DFT results

amorphous SiO2 with 4.1 Si-CH3 per nm², surface O atom (bonded to Si, and to In of the adsorbate; 2.3 Å below the adsorbate-free surface's top heavy atom) beside reacted InMe3 (split into C2H6In (on O) and CH3 (on Si)), coverage 0.69 per nm² by r²SCAN+rVV10 (remark: one small patch, and a learned potential made the glass; other products may be lower) -> O–Si bond length 1.59 angstrom, bond length between surface O and adsorbate In 2.04 angstrom